{"formula": "HfRhAs", "sg": "P-62m", "xc": "r2SCAN+D3(BJ)-ATM", "electronic density of states near the Fermi level (within about 0.2 eV) [states/eV per atom]": 0.357}
{"formula": "(110)-oriented MgZrCo2 surface", "sg": "Fm-3m", "case": "film thickness 6.5 Å", "xc": "r2SCAN", "electronic density of states near the Fermi level (within about 0.2 eV) [states/eV per atom]": 0.882}
{"formula": "BaSr2Pd", "sg": "Cmcm", "case": "(001) surface, 5.2 Å film", "xc": "PBEsol", "electronic density of states near the Fermi level (within about 0.2 eV) [states/eV per atom]": 0.991}
{"formula": "ordered YAs0.2Sb0.8", "sg": "I4/mmm", "xc": "vdW-DF3-opt1", "electronic density of states near the Fermi level (within about 0.2 eV) [states/eV per atom]": 0.131}
{"formula": "MgIrP", "sg": "P21/c", "case": "(010) surface, 5.2 Å film", "xc": "v2-sregTM", "electronic density of states near the Fermi level (within about 0.2 eV) [states/eV per atom]": 0.544}
{"formula": "(100)-oriented Zr3SiN surface", "sg": "Cmcm", "case": "film thickness 5.1 Å", "xc": "r2SCAN+SOC", "electronic density of states near the Fermi level (within about 0.2 eV) [states/eV per atom]": 0.726}
{"formula": "CuGaTe2", "sg": "P3m1", "xc": "OFR2", "electronic density of states near the Fermi level (within about 0.2 eV) [states/eV per atom]": 0.229, "Fermi velocity averaged over the Fermi surface [10⁵ m/s]": 3.036}
{"formula": "(110)-oriented Ta3NbC surface", "sg": "C2/m", "case": "film thickness 12.5 Å", "xc": "HSE12s", "electronic density of states near the Fermi level (within about 0.2 eV) [states/eV per atom]": 0.628}
{"formula": "ZrCu3", "sg": "P63/mmc", "case": "(0001) surface, 10.4 Å film", "xc": "r2SCAN", "electronic density of states near the Fermi level (within about 0.2 eV) [states/eV per atom]": 0.727}
{"formula": "(100)-oriented SrAg2Al2 surface", "sg": "I4/mmm", "case": "film thickness 8.7 Å", "xc": "PBEsol", "remark": "doubtful", "electronic density of states near the Fermi level (within about 0.2 eV) [states/eV per atom]": 0.638}
{"formula": "(10-11)-oriented Al surface", "sg": "R-3m", "case": "film thickness 12.2 Å", "xc": "SCAN+rVV10", "electronic density of states near the Fermi level (within about 0.2 eV) [states/eV per atom]": 0.419}
{"formula": "(110)-oriented ordered Hf0.5Zr0.5Ga surface", "sg": "I4_1md", "case": "film thickness 5.4 Å", "xc": "HSE06", "electronic density of states near the Fermi level (within about 0.2 eV) [states/eV per atom]": 0.592}
{"formula": "Mg4PdAl", "case": "(100) film, about 10 Å thick, with Ag for the outermost Mg", "xc": "PBEsol", "remark": "doubtful", "electronic density of states near the Fermi level (within about 0.2 eV) [states/eV per atom]": 0.389}
{"formula": "(11-20)-oriented Sr2IrZn surface", "sg": "R3m", "case": "film thickness 19.5 Å", "xc": "vdW-DF", "electronic density of states near the Fermi level (within about 0.2 eV) [states/eV per atom]": 0.622}
{"formula": "Ti4RhAg", "sg": "P4/mmm", "xc": "HISS", "electronic density of states near the Fermi level (within about 0.2 eV) [states/eV per atom]": 0.402}
{"formula": "(101)-oriented Ru3ZnSi2 surface", "sg": "P4/mmm", "case": "film thickness 11.1 Å", "xc": "HSE06", "remark": "doubtful", "electronic density of states near the Fermi level (within about 0.2 eV) [states/eV per atom]": 0.262}
{"formula": "(100)-oriented MnFeS3 surface", "sg": "P2_1/m", "case": "film thickness 11.1 Å", "xc": "HSE06", "electronic density of states near the Fermi level (within about 0.2 eV) [states/eV per atom]": 0.091, "spin polarization near the Fermi level [%]": 77.30, "highest spin moment of any atom [μ_B]": 3.645}
{"formula": "Ti2TaBi", "case": "(110) film, thickness of about 12 Å, with substitution of the outermost Bi by As", "xc": "r2SCAN", "electronic density of states near the Fermi level (within about 0.2 eV) [states/eV per atom]": 0.785}
{"formula": "(11-20)-oriented Y2PTe surface", "sg": "P6_3/mmc", "case": "film thickness 10.1 Å", "xc": "r2SCAN", "electronic density of states near the Fermi level (within about 0.2 eV) [states/eV per atom]": 0.306}
{"formula": "(100)-oriented Co2NiAl surface", "sg": "I-4m2", "case": "film thickness 7.3 Å", "xc": "mBEEF", "electronic density of states near the Fermi level (within about 0.2 eV) [states/eV per atom]": 0.600, "spin polarization near the Fermi level [%]": -41.69, "highest spin moment of any atom [μ_B]": 1.889}
{"formula": "Ag4Cu", "case": "(001) film, about 9 Å thick ({111} on the underlying cubic axes), with Au for the outermost Ag", "xc": "r2SCAN", "electronic density of states near the Fermi level (within about 0.2 eV) [states/eV per atom]": 0.277}
{"formula": "(110)-oriented TiNb2Ru3 surface", "sg": "P4/mmm", "case": "film thickness 8.6 Å", "xc": "r2SCAN+SOC", "electronic density of states near the Fermi level (within about 0.2 eV) [states/eV per atom]": 0.741}
{"formula": "MgZn2", "sg": "C2/c", "case": "(001) surface, 9.6 Å film", "xc": "LDA", "electronic density of states near the Fermi level (within about 0.2 eV) [states/eV per atom]": 0.272}
{"formula": "(11-20)-oriented CoPt3 surface", "sg": "R-3m", "case": "film thickness 8.2 Å", "xc": "HSE12s", "electronic density of states near the Fermi level (within about 0.2 eV) [states/eV per atom]": 0.356, "spin polarization near the Fermi level [%]": -28.97, "highest spin moment of any atom [μ_B]": 2.564}